First-principles data

| Compound | Symmetry | Case | Theory | Result |
|---|---|---|---|---|
| WRu | P4/mmm | on the lattice of NbRu | PW91 | density of states within about 0.2 eV of the Fermi level 1.394 states/eV per atom; mean Fermi velocity 3.983 10⁵ m/s |
| GaAl2NP2 | I-4m2 | - | PBE+D3 | formation energy -0.64 eV per atom |